Calculated properties

Crystal & Symmetry & Method & Result \\
\hline
Cs$_{4}$AuSe (cesium gold selenide) & I4$_{1}$/amd & r2SCAN & interband ε$_{2}$ at 3 eV 1.9; interband ε$_{2}$ at 5 eV 4.1 \\
YbCuGa$_{3}$ intermetallic & C2/m & r2SCAN & hyperbolic bandwidth 0.00 eV; avg. Im ε$_{inter}$ for λ from 800 to 2500 nm 45 \\
TiTaRu$_{2}$ intermetallic & P4/mmm & r2SCAN & C$_{11}$ 358 GPa; C$_{12}$ 165 GPa; C$_{13}$ 209 GPa; C$_{33}$ 342 GPa; C$_{44}$ 94.3 GPa; C$_{66}$ 97.3 GPa \\
panichiite (N$_{2}$H$_{8}$SnCl$_{6}$) & - & r²SCAN+rVV10 shifted to the HSE06 gap & direct absorption edge (α = 10 μm⁻¹) 4.95 eV; direct optical absorption coefficient α at λ = 589 nm 0.00 per μm; ideal solar cell efficiency η (thickness L = 0.5 μm, direct absorption) 0.0 % \\
AgBi$_{2}$RuO$_{8}$ (silver bismuth ruthenium oxide) & Cmmm & r2SCAN & total DOS at the Fermi energy calculated with SOC 0.15 per eV per atom \\
CoTi$_{5}$N$_{6}$ (cobalt titanium nitride) & C2/m & r2SCAN & maximum integrated spin magnetization within an atomic sphere 2.13 Bohr magnetons \\
Mg$_{2}$Li$_{3}$BrO$_{6}$ & C2/m & r²SCAN+SOC & spin splitting of the valence band 0.00 meV; valence-band spin-splitting strength α$_{v}$ 0.00 eV Å; conduction-band spin splitting 0.00 meV; k-linear conduction-band spin-splitting coefficient 0.00 eV Å \\
Ti$_{3}$Ni$_{7}$As$_{4}$ (titanium nickel arsenide) & C2/m & r2SCAN & L* 78; CIE a* 0.00; CIELAB b* (+ yellow, − blue) 2; C* (CIELAB color) 2 \\
Ca$_{2}$Pd intermetallic & Pnma & r2SCAN & ρλ along the worst axis 26.7 ×10⁻¹⁶ Ω m² \\
Cs2YbF5 & C2/m & r2SCAN & n(Cs 5p) per atom summed over filled states 5.9; cesium 5p band centre (filled states only, valence band top at zero) -6.24 eV; n(Yb 5d) per atom summed over filled states 1.0; ytterbium 5d band centre (filled states only, valence band top at zero) -3.65 eV; n(Yb 4f) per atom summed over filled states 13; ytterbium 4f band centre (filled states only, valence band top at zero) -1.12 eV \\
CeCs$_{2}$I$_{4}$Cl$_{2}$ & C2/m & r²SCAN+rVV10 shifted to the HSE06 gap & static index of refraction (electronic only) 2.01; high-frequency relative permittivity 4.03; index of refraction at 589 nm 2.36; static electronic birefringence 0.180; birefringence value (Δn) at λ = 589 nm 0.554; direct absorption edge (α = 1 μm⁻¹) 2.15 eV \\
TlIn4Br5 & Immm & r²SCAN+rVV10 & hull distance 68 meV atom⁻¹; cohesive energy 2.75 eV per atom; ρ 5.00 g/cm^3; E$_{form}$ (SOC) -0.692 eV per atom \\